Computed values

When Mo2C (Pbcn) is calculated with WC, the average DOS within approximately ±0.4 eV of the Fermi level is 0.557 states/eV per atom.

When ordered VSn$_{0.75}$Ge$_{0.25}$H (P$\bar{6}$m2) is calculated with PBEsol, the average DOS within approximately ±0.4 eV of the Fermi level is 0.692 states/eV per atom and the VSnH–VGeH mixing energy (P$\bar{6}$m2 endmembers as reference) is 23.59 meV per atom.

We ran PBEsol on Hf$_3$TaC$_4$ (P4/mmm) and found that its average DOS within approximately ±0.4 eV of the Fermi level is 0.209 states/eV per atom.

We ran r²SCAN on CsHg2 (Fd-3m) (remark: doubtful) and found that its average DOS within approximately ±0.4 eV of the Fermi level is 0.684 states/eV per atom.

When a neutral zirconium-site vacancy (V$_{Zr}$) in Zr$_2$N (P4$_2$/mnm) (supercell of 24 atoms) is calculated with PBE (remark: doubtful: the average over energy may be far from the value at the Fermi level itself, and can even change the other way), the average DOS within approximately ±0.4 eV of the Fermi level is 0.609 states/eV per atom.

We ran PBE on Ta2NbN3 (P-6) (remark: doubtful) and found that its average DOS within approximately ±0.4 eV of the Fermi level is 0.117 states/eV per atom.

We ran PBE+D3(BJ) on neutral antisite silver on the aluminum sublattice (Ag$_{Al}$) in Al$_3$Ag (Pm$\bar{3}$m) (supercell of 32 atoms) (remark: doubtful) and found that its average DOS within approximately ±0.4 eV of the Fermi level is 0.361 states/eV per atom.

When Ge$_4$Si$_3$C (R3m) is calculated with PBEsol, the average DOS within approximately ±0.4 eV of the Fermi level is 0.118 states/eV per atom.

When MnNiCo2Pd12 (I4/mmm) is calculated with WC, the average DOS within approximately ±0.4 eV of the Fermi level is 1.254 states/eV per atom, the DOS spin polarization near E$_F$ is -43.27 % and the largest local magnetic moment (spin contribution) is 3.802 μ_B.

We ran PBEsol on a neutral Li vacancy in Li (Im-3m) (54-atom cell) and found that its average DOS within approximately ±0.4 eV of the Fermi level is 0.487 states/eV per atom.

We ran PBEsol on ordered Hf$_{0.5}$Zr$_{0.5}$ (P$\bar{6}$m2) and found that its average DOS within approximately ±0.4 eV of the Fermi level is 0.979 states/eV per atom.

When ScAu$_3$ (P6$_3$/mmc) is calculated with AM05, the average DOS within approximately ±0.4 eV of the Fermi level is 0.515 states/eV per atom.